First-principles data

When gaseous PdCl2⁺ (quartet, cation of: palladium dichloride) is calculated with ωB97M-V//ωB97X-D3(BJ) (remark: the doublet is spin-contaminated, so the true gap may differ much), the Eel(doublet) − Eel(quartet) is 0.19 eV.
We ran r2SCAN-D4//ωB97X-D3(BJ) on gaseous PdOCl (name: chlorooxopalladium) (remark: the doublet is spin-contaminated, so the true gap may differ much) and found that its Eel(doublet) − Eel(quartet) is 0.22 eV.
We ran B2GP-PLYP-D3(BJ)//ωB97X-D3(BJ) on gaseous V(O)H⁻ (quartet, anion of: hydridooxovanadium) (remark: the doublet is spin-contaminated, so the true gap may differ much) and found that its Eel(doublet) − Eel(quartet) is 0.30 eV.
When gaseous Ta(OEt)⁻ (quartet, anion of: ethoxotantalum) is calculated with r2SCAN-D4//ωB97X-D3(BJ) (remark: the doublet is spin-contaminated, so the true gap may differ much), the Eel(doublet) − Eel(quartet) is 0.44 eV.
When gaseous ReMe3⁻ (quartet, anion of: trimethylrhenium) is calculated with PBE0-D3(BJ)//ωB97X-D3(BJ), the Eel(doublet) − Eel(quartet) is 0.29 eV.
When gaseous Ir(OMe)⁺ (quartet, cation of: methoxoiridium) is calculated with PBE0-D3(BJ)//ωB97X-D3(BJ) (remark: the doublet is spin-contaminated, so the true gap may differ much), the Eel(doublet) − Eel(quartet) is 0.28 eV.
We ran ωB97M-V//ωB97X-D3(BJ) on gaseous IrF⁺ (quartet, cation of: iridium monofluoride) (remark: the doublet is spin-contaminated, so the true gap may differ much) and found that its Eel(doublet) − Eel(quartet) is 0.42 eV.
We ran PBE0-D3(BJ)//ωB97X-D3(BJ) on gaseous CoCl2(PH3) (name: dichloro(phosphine)cobalt) (remark: the doublet is spin-contaminated, so the true gap may differ much) and found that its Eel(doublet) − Eel(quartet) is 0.60 eV.